- amorphous In2O3 (a-In2O3), In atom (bonded to 6 O; to 5 O without the defect; 3.84 Å from the defect) at an O vacancy (charge +2; the missing O was bonded to 4 In; nearest metals In at 2.2 Å, In at 2.3 Å, In at 2.3 Å, In at 2.7 Å and In at 3.6 Å): HSE06 on r2SCAN geometries (remark: such values missed their lab check, which had only other elements; a learned potential made the glass; includes a lasting rearrangement of the glass; the sign means little, as η is near 1) quadrupole coupling C_Q of ¹¹⁵In -201 MHz
- amorphous 5:1:3 indium-gallium-zinc oxide, In atom (bonded to 6 O; 3.72 Å from the defect) at interstitial H (charge -1; as H on metal; nearest metals In at 1.8 Å, Ga at 2.0 Å, Ga at 2.6 Å, Zn at 2.8 Å and In at 3.4 Å): LAK on r2SCAN geometries (remark: such values missed their lab check, which had only other elements; a learned potential made the glass; usually not the lowest form at this charge) quadrupole coupling C_Q of ¹¹⁵In 193 MHz
- a-InGaZnO4 (low density, 4.75 g/cc), In atom (with a share of the trapped electrons; neighbours O at 2.27, 2.27, 2.29 and 2.40 Å; nearest metal Zn at 2.68 Å; 1.6 Å from the defect) at an O vacancy (charge 0; the missing O was bonded to 1 In and 3 Zn; nearest metals Zn at 1.6 Å, In at 1.6 Å, Zn at 2.3 Å, Zn at 3.0 Å and Zn at 3.1 Å): LAK on r2SCAN geometries (remark: such values missed their lab check, which had only other elements; a learned potential made the glass; includes a lasting rearrangement of the glass) quadrupole coupling C_Q of ¹¹⁵In -210 MHz, field-gradient asymmetry η 0.24
- amorphous ternary oxide containing indium and gallium in a mole ratio of 1 to 2, In atom (bonded to 5 O at 2.07 to 2.18 Å), undefected host, quenched structure no. 1: HSE06 on r2SCAN geometries (remark: such values missed their lab check, which had only other elements; a learned potential made the glass) quadrupole coupling C_Q of ¹¹⁵In -257 MHz
- amorphous 1:2:1 indium-gallium-zinc oxide, In atom (bonded to 6 O at 2.05 to 2.49 Å), undefected host, quenched structure no. 4: r2SCAN with semicore states (remark: such values missed their lab check, which had only other elements; a learned potential made the glass) quadrupole coupling C_Q of ¹¹⁵In 238 MHz
- amorphous ternary oxide containing indium and gallium in a mole ratio of 3 to 1, In atom (bonded to 6 O; 2.89 Å from the defect) at interstitial H (charge -1; as a hydroxyl; nearest metals Ga at 2.5 Å, In at 2.6 Å, In at 2.9 Å, Ga at 3.0 Å and In at 3.1 Å): HSE06 on r2SCAN geometries (remark: such values missed their lab check, which had only other elements; a learned potential made the glass; metals trap two of the electrons, and in HSE06 such forms are almost never as stable as charge +1; the sign means little, as η is near 1) quadrupole coupling C_Q of ¹¹⁵In -161 MHz
- amorphous 10:1:1 indium-gallium-zinc oxide, In atom (bonded to 4 O; 2.98 Å from the defect) at an O vacancy (charge +2; the missing O was bonded to 3 In; nearest metals In at 2.3 Å, In at 2.5 Å, In at 3.0 Å, In at 3.2 Å and In at 3.5 Å): HSE06 on r2SCAN geometries (remark: such values missed their lab check, which had only other elements; a learned potential made the glass; the sign means little, as η is near 1) quadrupole coupling C_Q of ¹¹⁵In -235 MHz
- amorphous 4:1:1 indium-gallium-zinc oxide, In atom (bonded to 6 O; 3.72 Å from the defect) at interstitial H (charge -1; as H on metal; nearest metals Zn at 1.7 Å, In at 2.3 Å, In at 2.4 Å, In at 2.5 Å and In at 3.0 Å): LAK on r2SCAN geometries (remark: such values missed their lab check, which had only other elements; a learned potential made the glass; usually not the lowest form at this charge; includes a lasting rearrangement of the glass; the sign means little, as η is near 1) quadrupole coupling C_Q of ¹¹⁵In 105 MHz